Computed values

According to DFT-r2SCAN, the (Ru_Zr + Zr_Ru) defect complex in ZrRu$_3$C (zirconium ruthenium carbide) [#221] (charge: 0) has an energy cost of swapping two nearby atoms of 4.94 eV.
According to DFT-r2SCAN, the (Hf_Si + Si_Hf) defect complex in Hf$_3$SiO$_8$ [#121] (charge: 0) has an energy cost of swapping two nearby atoms of 1.77 eV.
According to DFT-r2SCAN, Ba and O on each other's sites in tetragonal BaO2 [I4/mmm] (charge: 0) (remark: ends as another defect, in which an exchanged atom lies far from the site that it was given) has an energy cost of swapping two nearby atoms of 7.89 eV.
At the DFT-r2SCAN level, the (Ga_Sc + Sc_Ga) defect complex in ScGaO$_3$ (scandium gallium oxide) [#15] (charge: 0) shows an energy cost of swapping two nearby atoms of 1.04 eV.
According to DFT-r2SCAN, the (Li_N + N_Li) defect complex in LiN$_3$ (lithium nitride) [#12] (charge: 0) (remark: ends as another defect, in which an exchanged atom lies far from the site that it was given) has an energy cost of swapping two nearby atoms of 2.82 eV.
At the DFT-r2SCAN level, the (Fe_Si + Si_Fe) defect complex in LaFeSi$_2$ (lanthanum iron silicide) [#63] (charge: 0) shows an energy cost of swapping two nearby atoms of 1.41 eV.
At the DFT-r2SCAN level, Ga and Ru on each other's sites in CaRuGa2 [Pnma] (charge: 0) shows an energy cost of swapping two nearby atoms of 1.41 eV.
At the DFT-r2SCAN level, Ca and Sr on each other's sites in SrCaGe [Pnma] (charge: 0) shows an energy cost of swapping two nearby atoms of 0.38 eV.
According to DFT-r2SCAN, the (P_Ru + Ru_P) defect complex in MnP-type RuP (charge: 0) has an energy cost of swapping two nearby atoms of 4.37 eV.
At the DFT-r2SCAN level, the (F_O + O_F) defect complex in tetragonal LaOF (charge: 0) shows an energy cost of swapping two nearby atoms of 0.46 eV.
At the r²SCAN+rVV10 level, Ag and Al on each other's sites in AgAlTe2 [I-42d] (charge: 0) shows an energy cost of swapping two nearby atoms of 1.33 eV.
At the DFT-r2SCAN level, Ti and W on each other's sites in TiW [Fd-3m] (charge: 0) shows an energy cost of swapping two nearby atoms of 0.06 eV.